Calculations on beryllium incorporated on the carbon sublattice (BeC) in 3C-SiC (q = +4, Be displaced from the lattice site on relaxation, similar to a vacancy–interstitial complex) with r2SCAN + T-matrix (remark: not checked against measurements; the defect's scattering is probably a little low; a charged defect's resonance can depend on the cell's size) yield a ν_res, lowest resonant scattering frequency of phonons, sharp or broad, from phase shifts of 6.3 THz.